| formula | space group | system | method | remark | result | experimental value |
|---|---|---|---|---|---|---|
| monoclinic Ge<sub>2</sub>STe | Cm, No. 8 | (010) facet, 4.0 Å film | HSE06@PBE | - | conduction band minimum below the vacuum level 3.66 eV | - |
| tetragonal WSi2 | I4/mmm | (101) surface, 12.0 Å film | LDA | - | calculated band gap 0.00 eV | WSi2 (hexagonal, P6222): band gap 0.4 eV (film, from temperature dependence of resistivity, resistivity versus temperature) |
| PbFCl-type ClFSr | - | potassium on the strontium site, 1 in 8 | PBE | - | lattice parameter a 4.210 Å; lattice parameter c 7.089 Å; average nearest-neighbor distance at the 4-coordinate dopant site 2.717 Å; relative change in volume per atom 2.662 % | - |
| HfZrO4 | Pmmn | (010) surface, 7.1 Å film | PBE0@PBE | - | ionization potential (IP) 7.26 eV | - |
| WMo3Se6Te2 | P3m1 | neutral Te-on-Se antisite (site 3 of 6), 36-atom cell | rev-vdW-DF2 | - | calculated widest DOS gap near the Fermi level E<sub>F</sub> 0.604 eV; calculated E<sub>LUMO</sub> − E<sub>HOMO</sub> 0.604 eV | - |
| trigonal Al<sub>12</sub>As<sub>13</sub>Ga<sub>6</sub>P<sub>3</sub>Si<sub>2</sub> | P31m, No. 157 | middle pair | LDA | doubtful: the moment doesn't fit the electron count, so bands are partly filled on this k-mesh | M<sub>tot</sub> per cell 0.691 Bohr magnetons; maximum site-projected spin moment 0.038 Bohr magnetons | - |
| α′-CoFe | - | (110) facet, 12.1 Å film | LDA | - | electronic density of states near the Fermi level (within about 0.2 eV) 0.777 states/eV per atom; spin polarization near E<sub>F</sub> -55.73 %; maximum site-projected spin moment 2.809 Bohr magnetons | - |
| SnPtSSe3 | C2/m | sheet, 1 layer | rev-vdW-DF2 | doubtful | ionization potential (IP) 5.52 eV | - |
| hexagonal Ru<sub>3</sub>Cu intermetallic | P-6m2, No. 187 | - | PET-OMAD-S (machine-learned potential) | - | atomic volume 13.0 Å3/atom | - |
| monoclinic GeSi<sub>4</sub>Sn<sub>3</sub> | Cm, No. 8 | bismuth on the germanium site, 1 in 4 | SevenNet-l3i5 (machine-learned potential) | - | substitution energy 0.93 eV | - |
| Ir2Pd | I4/mmm | Ag substituting for Ir, under -0.8% of biaxial strain in the (001) plane, 1 in 18 | MACE-MPA-0 (machine-learned potential) | - | substitution energy 1.02 eV | - |
| WMoTeSSe2 | Pm | - | revTPSS | - | hole effective mass m<sub>h</sub>* harmonically averaged over directions 1.048 m_0 | - |